DFT results

With transition-state theory on optB88-vdW//r2SCAN+rVV10, we obtain for the reaction [C2H3O2]* + Hf(OiPr)4 → OiPr* + [C2H3O2]Hf(OiPr)3 (Hf(OiPr)4 = tetraisopropoxohafnium) at a full inhibitor layer of acetic acid (bound by AcOH + OH* → C2H3O2* + H2O; 3.4 per nm²), less one molecule per cell, on amorphous SiO₂ surface bearing 4.1 OH groups per nm² (A = 1.45 nm², P = 10 Pa) (remark: not checked against measurements; an unconfirmed saddle; one patch of a glass that a learned potential made; the slab has a lower form; with estimated vibrations) a log10 of the rate constant of the reaction from the adsorbed state in s⁻¹ (250 °C) of 4.0.
Calculations on the reaction Mo(MeCp)(CO)2(NO) → Mo(MeCp)(CO)(NO)* + CO (Mo(MeCp)(CO)2(NO) = dicarbonyl(methylcyclopentadienyl)(nitrosyl)molybdenum) at a full inhibitor layer of acetic acid (bound by AcOH + NH2* → C2H3O2* + NH3; 4.3 per nm²) on a-Si₃N₄ slab terminated by NH₂ (4.3 nm⁻²) and NH (4.3 nm⁻²) (A = 1.16 nm², P = 10 Pa) with transition-state theory on optB88-vdW//r2SCAN+rVV10 (remark: not checked against measurements; an unconfirmed saddle; its edge-sharing tetrahedra may be unusually reactive; one patch of a glass that a learned potential made; the slab has a lower form; with estimated vibrations) yield a log10 of the rate constant of the reaction from the adsorbed state in s⁻¹ (250 °C) of -13.3.